{"compound": "FeCoHfSi2", "space_group": "I-4m2", "system": "neutral Si-on-Co antisite, 25-atom cell, from the pure elements", "method": "MACE-MPA-0 (machine-learned potential)", "E_form [eV]": 1.61}
{"compound": "Al4CoIrNi2", "space_group": "R-3m, rhombohedral", "system": "Ru incorporated on the Ir sublattice (RuIr), 1 out of 4", "method": "r2SCAN meta-GGA", "density of states within about 0.4 eV of the Fermi energy [states/eV per atom]": 0.317, "DOS spin polarization near E_F [%]": -10.83, "net magnetic moment of the simulation cell (spin only) [μ_B]": 8.055, "largest single-site spin moment (m_max) [μ_B]": 1.262}
{"compound": "RbAg3Br6", "space_group": "P1", "system": "neutral Br vacancy (site 6 of 6), 30-atom cell, from the pure elements", "method": "DFT-LDA", "remark": "doubtful: it includes the strain energy of another functional's geometry", "E_form [eV]": 1.27}
{"compound": "Br6Ge2Pb", "space_group": "R-3m, rhombohedral", "system": "neutral native Ge interstitial (Ge(i)), 36-atom supercell, referenced to the pure elements", "method": "HSE06 hybrid DFT", "remark": "doubtful: it includes the strain energy of another functional's geometry", "E_form [eV]": 2.58}
{"compound": "AlNb2W5", "space_group": "Pm, monoclinic", "method": "AM05", "density of states within about 0.4 eV of the Fermi energy [states/eV per atom]": 0.681}
{"compound": "Ba2SrAg", "space_group": "Pnma", "system": "(100) surface, 12.7 Å film", "method": "r2SCAN meta-GGA", "density of states within about 0.2 eV of the Fermi energy [states/eV per atom]": 1.273}
{"compound": "Al2InNP2", "space_group": "Imm2, orthorhombic", "system": "(100) slab, thickness t = 3.8 Å", "method": "SG4", "remark": "doubtful: it includes the strain energy of another functional's geometry", "surface energy σ [J m-2]": 0.74}
{"compound": "AsIn6P4Sb", "space_group": "Pm, monoclinic", "method": "r2SCAN meta-GGA", "average nearest-neighbor distance around As (CN = 4) [Å]": 2.631, "average nearest-neighbor distance around Sb (CN = 4) [Å]": 2.775}